DFT results

Q: What does PBE0-D3(BJ)//ωB97X-D3(BJ) give for the gas-phase dissociation AlMe3(NH3) → AlMe3 + NH3 (remark: not checked against measurements)?
A: The energy required to break the bond at T = 0 K is 0.99 eV.

Task: estimate the PBE0-D3(BJ)//ωB97X-D3(BJ) result for the gas-phase dissociation Mg(NMe2)(OH) → Mg(OH) + NMe2 (remark: not checked against measurements).
Answer: energy required to break the bond at T = 0 K 2.63 eV

Q: What does B2GP-PLYP-D3(BJ)//ωB97X-D3(BJ) give for the removal of OH from gaseous TaO2(OH) to leave TaO2 (remark: not checked against measurements)?
A: The energy required to break the bond at T = 0 K is 4.90 eV.

Q: What does CCSD(T)//ωB97X-D3(BJ) give for the removal of one fluorine atom from an isolated FeOF2 molecule to leave FeOF (remark: not checked against measurements; some of this molecule's thresholds have a large triples correction; a ground state's spin is unsure)?
A: The energy required to break the bond at T = 0 K is 3.55 eV.

Task: estimate the B2GP-PLYP-D3(BJ)//ωB97X-D3(BJ) result for the gas-phase dissociation CuCp(PMe3) → CuCp + PMe3 (remark: not checked against measurements).
Answer: energy required to break the bond at T = 0 K 2.43 eV

Task: estimate the r²SCAN-D4//ωB97X-D3(BJ) result for the removal of one chlorine atom from an isolated CoCl2(PH3) molecule to leave CoCl(PH3) (remark: not checked against measurements).
Answer: energy required to break the bond at T = 0 K 3.39 eV

Q: What does CCSD(T)//ωB97X-D3(BJ) give for the gas-phase dissociation GeMe2I → GeMe2 + I (remark: not checked against measurements; a structure keeps a stray imaginary mode)?
A: The energy required to break the bond at T = 0 K is 1.83 eV.

Task: estimate the ωB97M-V//ωB97X-D3(BJ) result for the removal of one chlorine atom from an isolated SiOCl(OH) molecule to leave SiO(OH) (remark: not checked against measurements).
Answer: energy required to break the bond at T = 0 K 4.53 eV

Task: estimate the CCSD(T)//ωB97X-D3(BJ) result for the removal of PH3 from gaseous Ru(CO)(PH3) to leave Ru(CO) (remark: not checked against measurements; a ground state's spin is unsure).
Answer: energy required to break the bond at T = 0 K 1.28 eV

Task: estimate the PBE0-D3(BJ)//ωB97X-D3(BJ) result for the gas-phase dissociation MoO2Cl2(py) → MoOCl2(py) + O (py: pyridine) (remark: not checked against measurements; a ground state's spin is unsure).
Answer: energy required to break the bond at T = 0 K 5.30 eV

Q: What does PBE0-D3(BJ)//ωB97X-D3(BJ) give for the gas-phase dissociation SiHMe2Cl → SiHMe2 + Cl (remark: not checked against measurements)?
A: The energy required to break the bond at T = 0 K is 4.84 eV.

Q: What does CCSD(T)//ωB97X-D3(BJ) give for the gas-phase dissociation SnH3(OMe) → SnH3 + OCH3 (remark: not checked against measurements)?
A: The energy required to break the bond at T = 0 K is 3.36 eV.

Q: What does ωB97M-V//ωB97X-D3(BJ) give for the gas-phase dissociation nPrSH → CH3CH2CH2S + H (parent molecule: 1-propanethiol) (remark: not checked against measurements)?
A: The energy required to break the bond at T = 0 K is 3.67 eV.

Task: estimate the B2GP-PLYP-D3(BJ)//ωB97X-D3(BJ) result for the gas-phase dissociation GaMe2Ph → GaMe2 + Ph (remark: not checked against measurements).
Answer: energy required to break the bond at T = 0 K 3.82 eV

Task: estimate the B2GP-PLYP-D3(BJ)//ωB97X-D3(BJ) result for the removal of CO from gaseous MnCl(CO)3 to leave MnCl(CO)2 (remark: not checked against measurements; spin-contaminated).
Answer: energy required to break the bond at T = 0 K 1.79 eV

Q: What does B2GP-PLYP-D3(BJ)//ωB97X-D3(BJ) give for the gas-phase dissociation Mo(NtBu)(NMe2)2 → Mo(NtBu)(NMe2) + NMe2 (remark: not checked against measurements; a ground state's spin is unsure)?
A: The energy required to break the bond at T = 0 K is 3.44 eV.

Q: What does r²SCAN-D4//ωB97X-D3(BJ) give for the removal of one fluorine atom from an isolated CF3Cl molecule to leave CF2Cl (remark: not checked against measurements)?
A: The energy required to break the bond at T = 0 K is 5.09 eV.

Q: What does PBE0-D3(BJ)//ωB97X-D3(BJ) give for the gas-phase dissociation TaCl4(NHMe) → TaCl4 + NHMe (remark: not checked against measurements)?
A: The energy required to break the bond at T = 0 K is 3.37 eV.

Task: estimate the r²SCAN-D4//ωB97X-D3(BJ) result for the removal of OCH3 from gaseous CHF2OCH3 to leave CHF2 (parent molecule: difluoromethyl methyl ether) (remark: not checked against measurements).
Answer: energy required to break the bond at T = 0 K 3.95 eV

Q: What does ωB97M-V//ωB97X-D3(BJ) give for the removal of CO from gaseous FeBr(CO)3 to leave FeBr(CO)2 (remark: not checked against measurements; a ground state's spin is unsure)?
A: The energy required to break the bond at T = 0 K is 0.54 eV.

Q: What does PBE0-D3(BJ)//ωB97X-D3(BJ) give for the gas-phase dissociation SiMeCl2 → SiMeCl + Cl (remark: not checked against measurements)?
A: The energy required to break the bond at T = 0 K is 3.53 eV.

Task: estimate the B2GP-PLYP-D3(BJ)//ωB97X-D3(BJ) result for the removal of one bromine atom from an isolated WOBr molecule to leave WO (remark: not checked against measurements; a ground state's spin is unsure).
Answer: energy required to break the bond at T = 0 K 3.88 eV

Q: What does B2GP-PLYP-D3(BJ)//ωB97X-D3(BJ) give for the removal of one bromine atom from an isolated NiClBr molecule to leave NiCl (remark: not checked against measurements; spin-contaminated; an electronic state is unsure)?
A: The energy required to break the bond at T = 0 K is 3.73 eV.

Task: estimate the ωB97M-V//ωB97X-D3(BJ) result for the gas-phase dissociation SiFBr2 → SiFBr + Br (remark: not checked against measurements).
Answer: energy required to break the bond at T = 0 K 1.87 eV

Q: What does CCSD(T)//ωB97X-D3(BJ) give for the gas-phase dissociation BHCl → BCl + H (remark: not checked against measurements)?
A: The energy required to break the bond at T = 0 K is 2.57 eV.

Task: estimate the PBE0-D3(BJ)//ωB97X-D3(BJ) result for the gas-phase dissociation isoprene → CH3C(CH2)CHCH + H (parent molecule: 2-methyl-1,3-butadiene) (remark: not checked against measurements).
Answer: energy required to break the bond at T = 0 K 4.57 eV

Task: estimate the B2GP-PLYP-D3(BJ)//ωB97X-D3(BJ) result for the gas-phase dissociation ZnMe(NEt2) → ZnMe + NEt2 (remark: not checked against measurements).
Answer: energy required to break the bond at T = 0 K 3.09 eV

Task: estimate the r²SCAN-D4//ωB97X-D3(BJ) result for the removal of NH2 from gaseous P(NH2)2 to leave P(NH2) (remark: not checked against measurements; a ground state's spin is unsure).
Answer: energy required to break the bond at T = 0 K 3.16 eV

Q: What does r²SCAN-D4//ωB97X-D3(BJ) give for the gas-phase dissociation CoCl2(py) → CoCl(py) + Cl (py: pyridine) (remark: not checked against measurements)?
A: The energy required to break the bond at T = 0 K is 3.70 eV.

Task: estimate the B2GP-PLYP-D3(BJ)//ωB97X-D3(BJ) result for the gas-phase dissociation AlCl2(OtBu) → AlCl2 + OtBu (remark: not checked against measurements).
Answer: energy required to break the bond at T = 0 K 4.99 eV

Task: estimate the B2GP-PLYP-D3(BJ)//ωB97X-D3(BJ) result for the gas-phase dissociation GeFBr2 → GeBr2 + F (remark: not checked against measurements).
Answer: energy required to break the bond at T = 0 K 3.25 eV

Q: What does CCSD(T)//ωB97X-D3(BJ) give for the removal of one oxygen atom from an isolated Ta(O)H molecule to leave TaH (remark: not checked against measurements; includes a large, rough spin-orbit shift; a ground state's spin is unsure)?
A: The energy required to break the bond at T = 0 K is 7.99 eV.